Simulation summary

LAK + Boltzmann transport gives hcp Ru(0001) with 7.9 × 10¹⁴ N atoms/cm², randomly deposited and annealed (mean over 2 configurations, 101 Å² surface unit cell) (remark: the same calculation in r2SCAN missed its lab check) a diffusivity of surface scattering, 1 - p (0 if perfectly specular) of 0.784 and a slope of film resistivity versus inverse thickness per surface, thick-film limit of 5.62 μΩ cm nm.
LAK + Boltzmann transport predicts that SiOCH/W(110) interface with a thin melt-quenched SiOCH layer on bcc W (layer loading 51 atoms per square nanometre, mean of 2 model structures, 114 Å² cell in plane) (remark: the same calculation in r2SCAN missed its lab check; a learned potential made the layer) has a diffusivity of surface scattering, 1 - p (0 if perfectly specular) of 0.657, a surface-scattering contribution to the resistivity–thickness product per surface, thick-film limit, averaged over current directions of 10.73 μΩ cm nm, a surface-scattering contribution to the resistivity–thickness product per surface, thick-film limit, current along [001] of 14.38 μΩ cm nm and a surface-scattering contribution to the resistivity–thickness product per surface, thick-film limit, current along [1-10] of 7.06 μΩ cm nm.
PBEsol + Boltzmann transport gives bcc W(110) with 15.8 O atoms per nm², deposited at random and annealed (mean of 2 samples, 114 Å² surface cell) (remark: the same calculation in r2SCAN missed its lab check) a diffusivity of surface scattering, 1 - p (0 if perfectly specular) of 0.525, a surface-scattering contribution to the resistivity–thickness product per surface, thick-film limit, averaged over current directions of 7.05 μΩ cm nm, a surface-scattering contribution to the resistivity–thickness product per surface, thick-film limit, current along [001] of 8.97 μΩ cm nm and a surface-scattering contribution to the resistivity–thickness product per surface, thick-film limit, current along [1-10] of 5.12 μΩ cm nm.
LAK + Boltzmann transport gives Si-terminated CaF2-type CoSi2(111) with a single Ta atom adsorbed per surface supercell (termination with the outermost layer 0.77 Å above the (Co) layer beneath it, 147 Å² surface supercell) (remark: the same calculation in r2SCAN missed its lab check on pure metals) a diffusivity of surface scattering, 1 - p (0 if perfectly specular) of 0.628, a slope of film resistivity versus inverse thickness per surface, thick-film limit of 11.97 μΩ cm nm, a non-specular (diffuse) scattering cross section per defect of 48.5 Å² and a resistivity-thickness product increment from surface defects, per unit areal density (1 nm⁻²), referenced to the clean surface of 9.24 μΩ cm nm.
PBEsol + Boltzmann transport predicts that O/Cu(111) (fcc Cu) at 12.4 O atoms/nm² after random deposition and annealing (mean over 2 configurations, 89 Å² surface unit cell) (remark: the same calculation in r2SCAN missed its lab check; some of the deposited atoms didn't stay) has a diffusivity of surface scattering, 1 - p (0 if perfectly specular) of 0.754 and a slope of film resistivity versus inverse thickness per surface, thick-film limit of 8.71 μΩ cm nm.
PBEsol+SOC + Boltzmann transport predicts that clean, flat fcc Ir(111) surface ((1×1) slab) (remark: the same calculation in r2SCAN missed its lab check) has a diffusivity of surface scattering, 1 - p (0 if perfectly specular) of 0.490, a slope of film resistivity versus inverse thickness per surface, thick-film limit of 3.06 μΩ cm nm, a diffuse scattering fraction 1 - p before relaxation (0 for specular scattering) of 0.489 and a (ρ − ρ_bulk)·d per surface of a thick film in the fully diffuse limit of 6.23 μΩ cm nm.
r2SCAN + Boltzmann transport predicts that Al-terminated L12 Al3Sc(100) with one adsorbed N atom per cell (surface cell area 134 Å²) (remark: this method missed its lab check on pure metals) has a diffusivity of surface scattering, 1 - p (0 if perfectly specular) of 0.542, a slope of film resistivity versus inverse thickness per surface, thick-film limit of 14.52 μΩ cm nm, a non-specular (diffuse) scattering cross section per defect of 69.9 Å² and a resistivity-thickness product increment from surface defects, per unit areal density (1 nm⁻²), referenced to the clean surface of 18.74 μΩ cm nm.
r2SCAN + Boltzmann transport predicts that Si-terminated C54 TiSi2(011) with a flat, clean surface (cut with its top layer 1.04 Å above the next (Si) layer, primitive surface cell, with a the shortest axis and c the longest) (remark: this method missed its lab check on pure metals) has a diffusivity of surface scattering, 1 - p (0 if perfectly specular) of 0.335, a surface-scattering contribution to the resistivity–thickness product per surface, thick-film limit, averaged over current directions of 8.10 μΩ cm nm, a surface-scattering contribution to the resistivity–thickness product per surface, thick-film limit, current along [100] of 4.23 μΩ cm nm, a surface-scattering contribution to the resistivity–thickness product per surface, thick-film limit, current along [01-1] of 11.94 μΩ cm nm, a diffuse scattering fraction 1 - p before relaxation (0 for specular scattering) of 0.296 and a (ρ − ρ_bulk)·d per surface of a thick film in the fully diffuse limit of 24.20 μΩ cm nm.